DFT results

| crystal | symmetry | case | method | remark | result |
|---|---|---|---|---|---|
| Rh7Al | #225 | - | PBEsol | without LO-TO splitting | ω_max(Γ) 288 cm⁻¹ |
| tetragonal CaTiO3 | - | sheared by +0.75% between the [100] and [001] axes | PBEsol | - | elastic strain energy 0.223 meV per atom; σ_shear 0.832 GPa |
| ordered WS1.5Se0.5 | #156 | - | r2SCAN+D3(BJ) | - | theoretical density 7.995 g/cc; average nearest-neighbor distance 2.428 Å; lattice parameter a 3.204 Å; c-axis length 12.68 Å; mean distance d_avg of the 6 nearest atoms from the W site 2.437 Å |
| Al4N2AsP | #156 | pressure: 10 GPa | PBEsol | - | atomic volume 13.4 Å³/atom |
| Ba2SrSn3O9 | #123 | - | HSE06 | - | calculated min. direct gap 3.254 eV |
| Sc2GeO5 | #15 | +1% [010] uniaxial strain | WC | - | m_e* 0.95 m_e |
| PNS2Cl6 | #71 | - | PET-OMAD-S+D3(BJ) (machine-learned potential) | without LO-TO splitting | ω_max(Γ) 1505 cm⁻¹ |
| CoNiAs | #216 | - | OFR2 | - | atomic volume 12.8 Å³/atom |
| RhIn2 | Fm-3m | - | PBEsol | - | atomic volume 20.6 Å³/atom |
| Cd2Pb2Sb3P | #5 | using the Cd2Ge2Sb3P cell parameters | r²SCAN | - | density of states within about 0.2 eV of the Fermi energy 0.419 states/eV per atom |
| Fe3TlGe2 | P6/mmm | - | PET-OMat-S (machine-learned potential) | not the ground state | formation enthalpy 0.03 eV/atom |
| Ta4Cr2C3 | P3m1 | - | HSE06 | - | density of states within about 0.2 eV of the Fermi energy 0.279 states/eV per atom; G_VRH 147.9 GPa; VRH Young's modulus 375.6 GPa; elastic stiffness c11 527.5 GPa; elastic stiffness c12 149.9 GPa; elastic stiffness c13 142.2 GPa |
| TiNbO4 | I-4m2 | - | r²SCAN | - | formation enthalpy -3.07 eV/atom |
| LaCoSi2 | #63 | using the LaRhSi2 cell parameters | PBEsol | - | density of states within about 0.2 eV of the Fermi energy 0.634 states/eV per atom |
| ordered PtGe0.5Sn0.5 | #51 | - | HSE12 | - | density of states within about 0.4 eV of the Fermi energy 0.305 states/eV per atom |
| Pt3Ni3Ge4 | Cm | - | PBEsol | - | atomic volume 14.4 Å³/atom |
| C2H4Te2 | #33 | - | rVV10 | - | calculated E_gap 0.00 eV |
| MgPb5Se6 | #155 | - | r²SCAN | - | atomic volume 34.1 Å³/atom |
| C6H4BBrO2 | #15 | (001) plane strained biaxially by -2.25%, remaining dimensions unchanged | TASK | doubtful | reciprocal of the direction-averaged inverse hole effective mass 3.311 m_e |
| CoPt2Ni8 | C2/m | -0.5% biaxial strain in the (010) plane | r²SCAN | - | density of states within about 0.4 eV of the Fermi energy 1.063 states/eV per atom; DOS spin polarization near E_F -70.05 %; largest local spin magnetic moment μ_spin 2.043 Bohr magnetons |
| CrCo8 | #139 | +2.4% [100] uniaxial strain | HLE17 | - | density of states within about 0.2 eV of the Fermi energy 0.729 states/eV per atom; DOS spin polarization near E_F -35.32 %; largest local spin magnetic moment μ_spin 3.271 Bohr magnetons |
| Eu2H3Cl | #164 | biaxially strained by +0.8% in the (0001) plane | HISS | - | calculated E_gap 1.87 eV |
| C13H10N4Se5 | #5 | - | HLE16 | doubtful: the cells may differ in a second way, such as a distortion that only some of them made, so their differences needn't come from the stated change | m_e* 3.96 m_e |
| YCrNi6 | #123 | - | PBEsol | - | net spin moment 0.18 μB/atom |